Calculated properties

Compound & Symmetry & Case & Functional & γ_surf [J/m^2] \\
\hline
EuBi11O11(SO3)6F & P1 & (1-10) surface & r²SCAN & 0.3 \\